Compound; System; Method; Remark; Quadrupole coupling C_Q of ¹¹⁵In [MHz]
glassy In2O3; "In atom (bonded to 6 O; 3.41 Å from the defect) at interstitial H (charge -1; as H on metal; nearest metals In at 1.9 Å, In at 2.0 Å, In at 2.9 Å, In at 3.3 Å and In at 3.4 Å)"; LAK on r²SCAN geometries; "such values missed their lab check, which had only other elements; a learned potential made the glass; the structure isn't a minimum in HSE06; usually not the lowest form at this charge"; 105